DFT results

formula, symmetry, case, theory, remark, log10 of the defect's own diffusion coefficient in cm²/s at 300 °C (along b)
iridium monosilicide, "Pnma, #62", V_IrV_Si, r2SCAN + transition-state theory with r2SCAN vibrations, "this method missed its lab check on diffusion in compounds; the perfect crystal would probably distort at 0 K; a lower path may exist; the crystal distorts easily, so it may depend on the cell", -15.1